{"compound": "phosphosilicate glass with one P to eight Si (modelled as Si32P4O74)", "system": "reaction P=O + H2O → P(OH)-OH of one molecule with one P=O bond, at one 1.45 Å bond picked for a low transition state, with the attacked P bonded to 4 O, and the double bond's O to 1 P, at the transition state", "method": "r²SCAN+rVV10", "remark": "the glass is a bond-switching model", "Bader charge of the attacked P [e]": 3.72, "Bader charge of the double bond's O [e]": -1.42, "Bader charge of the molecule's O [e]": -1.29, "Bader charge of the transferred H [e]": 0.63}
{"compound": "amorphous Si28B6P4O75 (BPSG, 3 B : 2 P : 14 Si)", "system": "reaction P-O + H2O → P-OH + H-O of one molecule with one P-O bond, final state of the reaction at a single representative bond with d(P–O) = 1.57 Å, ∠P–O–Si = 127°, attacked P bonded to 4 O, leaving O to 1 P + 1 Si", "method": "r²SCAN+rVV10", "remark": "the glass is a bond-switching model", "Bader charge of the attacked P [e]": 3.77, "Bader charge of the leaving O [e]": -1.50, "Bader charge of the molecule's O [e]": -1.44, "Bader charge of the transferred H [e]": 0.67}